First-principles data

formula  space group  method  static permittivity that screens a point charge
Mg2Al2Se4S  P-3m1, No. 164  r2SCAN+rVV10  9.4
LiGe3P3  Pbam  r2SCAN  14.0